formula; space group; system; method; remark; result
La2ZnVO6 (11-20); No. 148; slab thickness = 5.6 Å; HSE12; doubtful: this k-mesh is coarse for a metal; conduction band minimum below the vacuum level 1.87 eV
Y5Ir4Ni; P4/mmm; -; r2SCAN; -; volume per atom 19.8 Å3/atom
CaRhBi (010); No. 62; slab thickness = 4.7 Å; PBEsol; -; density of states N(E) averaged over approximately E_F ± 0.2 eV 0.564 states/eV per atom
Lu2Pt10AsP; No. 139; -; MVS; -; density of states N(E) averaged over approximately E_F ± 0.4 eV 0.218 states/eV per atom
Pd8Sn3; No. 12; -; PET-OMat-S (machine-learned potential); -; ΔE_f -0.48 eV/atom
Cr4N; Fdd2; (010) surface, 6.9 Å film; PET-OMat-S (machine-learned potential); -; γ_surf 2.79 J/m2
W2B3; Imm2; (100) surface, 12.1 Å film; HSE06; -; work function 5.06 eV
SrAg5In; -; (100) film, about 7 Å thick, with Hg for the outermost Ag; LDA; -; work function 4.29 eV
NbTi2C3; P-3m1; neutral H interstitial, 24-atom cell; r2SCAN; -; maximum change in position of a host atom 0.101 Å
RhPd2In6 (10-10); No. 164; slab thickness = 7.8 Å; r2SCAN; -; "⟨d_NN⟩ 2.679 Å; slab thickness between the outermost nuclei 6.503 Å; shortest nearest-neighbor distance 2.652 Å"
Mo2V2S3Se5; No. 156; -; rev-vdW-DF2; -; "density of states N(E) averaged over approximately E_F ± 0.4 eV 0.357 states/eV per atom; spin polarization near the Fermi level -14.32 %; highest spin moment of any atom 0.786 μ_B"
TiNb2Mo5; No. 139; -; PBEsol; -; compression modulus 232 GPa